Computed values

We ran PBEsol on Ni₃IrGeSi₃ in R3 and found that its density of states N(E) averaged over approximately EF ± 0.4 eV is 0.339 states/eV per atom. We ran r²SCAN on W₅MoSi₂ in P-4m2 and found that its density of states N(E) averaged over approximately EF ± 0.4 eV is 0.422 states/eV per atom, its Voigt–Reuss–Hill shear modulus is 152.9 GPa, its Hill Young's modulus EH is 390.5 GPa, its E_mix (ref. Mo₃Si and W₃Si, both Pm-3n) is -1.511 meV/atom, its Poisson's ratio (Voigt–Reuss–Hill average) is 0.277 and its polycrystalline longitudinal elastic wave velocity vl is 5.742 km s⁻¹. When a neutral Ga vacancy (V(Ga)) (5-fold site) in SnGa₃Ir₄Ca₂ in P-4m2 (30 atoms per supercell) is calculated with r²SCAN+SOC, the density of states N(E) averaged over approximately EF ± 0.4 eV is 0.512 states/eV per atom. When SnWS₂Te₂ in P1 is calculated with optPBE-vdW, the density of states N(E) averaged over approximately EF ± 0.4 eV is 0.390 states/eV per atom. When Zn substituting for Sn in Pd6AlSn2 in P-62m (25% Zn) is calculated with PBEsol, the density of states N(E) averaged over approximately EF ± 0.4 eV is 0.417 states/eV per atom. We ran r²SCAN on La₈As₃PSe₄ in R-3m and found that its density of states N(E) averaged over approximately EF ± 0.4 eV is 0.424 states/eV per atom. When Al₇MgBa₂ in P-4m2 is calculated with HSE06, the density of states N(E) averaged over approximately EF ± 0.4 eV is 0.234 states/eV per atom. When Cd substituting for Pd (13-fold site) in Pd6Al5 in C2/m (1 in 18) is calculated with HISS (remark: doubtful: a label or description may not fit the structure that was computed), the density of states N(E) averaged over approximately EF ± 0.4 eV is 0.288 states/eV per atom. We ran r²SCAN+rVV10 on neutral Co on the Pt site (Co(Pt)) (site 2 of 5) in Pt₁₄CoMo in P4/mmm (32 atoms per supercell) and found that its density of states N(E) averaged over approximately EF ± 0.4 eV is 1.014 states/eV per atom, its spin polarisation of the electronic states near the Fermi level is -4.68 %, its cell spin magnetic moment is 10.5 Bohr magnetons and its maximum spin magnetic moment on a single atom is 2.350 Bohr magnetons. When a Cl-for-F substitution (Cl(F)) in WLiF₆ in Fm-3m (site fraction 1/24) is calculated with HSE06, the density of states N(E) averaged over approximately EF ± 0.4 eV is 0.352 states/eV per atom. When an As-for-Co substitution (As(Co)) in Co₂Ta in Fd-3m (site fraction 1/16) is calculated with PBEsol, the density of states N(E) averaged over approximately EF ± 0.4 eV is 1.286 states/eV per atom, the cell spin magnetic moment is 0.000 Bohr magnetons and the maximum spin magnetic moment on a single atom is 0.000 Bohr magnetons. When a Sc-for-Pt substitution (Sc(Pt)) (site 3 of 3) in tetragonal AlPt₃ in P4/mbm (site fraction 1/24) is calculated with r²SCAN, the density of states N(E) averaged over approximately EF ± 0.4 eV is 0.417 states/eV per atom. We ran PBEsol on a neutral P self-interstitial (Pᵢ) in Y₈Ge₃PS₄ in R-3m (32 atoms per supercell) and found that its density of states N(E) averaged over approximately EF ± 0.4 eV is 0.266 states/eV per atom. When a neutral Si vacancy (V(Si)) in Ni₆BSi₂ in P31m (27 atoms per supercell) is calculated with LDA, the density of states N(E) averaged over approximately EF ± 0.4 eV is 0.673 states/eV per atom. We ran r²SCAN+D3(BJ)-ATM on Pd₈Pt₄Ba in C2/m and found that its density of states N(E) averaged over approximately EF ± 0.4 eV is 1.122 states/eV per atom. When an Al-for-Ga substitution (Al(Ga)) in Ga₃PdMg₂ in P6₃/mmc (site fraction 1/18) is calculated with PBEsol, the density of states N(E) averaged over approximately EF ± 0.4 eV is 0.272 states/eV per atom.